formula; system; method; remark; result
SiO2 on Si0.75Ge0.25(001) strained to Si; Si dangling bond (backed by two Si and one Ge, a model of the Pb1 centre) with added NH2 near the interface, 1.0 Å into the Si0.75Ge0.25 from interface 1; r²SCAN; "one site in one model; the site was built around H, so may be tight; a lower structure may be missing; the passivant also bonds to other atoms; its depth differs with its charge; not checked against measurements"; "E_b (positive if bound) relative to an isolated NH2 radical at fixed charge 0 3.67 eV; NH2 removal energy to a free NH2 radical with E_F at the Si0.75Ge0.25 valence-band maximum 3.67 eV; binding energy of NH2 relative to the free radical (positive = bound), Fermi energy at the Si0.75Ge0.25 gap centre 3.67 eV; NH2 dissociation energy to the free NH2 radical, Fermi level at the conduction-band edge of Si0.75Ge0.25 3.66 eV"
N3≡Ga• + NH2 near the polar-face Si3N4/GaN interface; in the GaN, 0.6 Å away from interface 1 with Si3N4, gallium face (0001); HSE; "one site in one model; the site was built around H, so may be tight; a lower structure may be missing; the passivant also bonds to other atoms; its depth differs with its charge; not checked against measurements"; "E_b (positive if bound) relative to an isolated NH2 radical at fixed charge 0 4.54 eV; NH2 removal energy to a free NH2 radical with E_F at the GaN valence-band maximum 1.89 eV; binding energy of NH2 relative to the free radical (positive = bound), Fermi energy at the GaN gap centre 3.49 eV"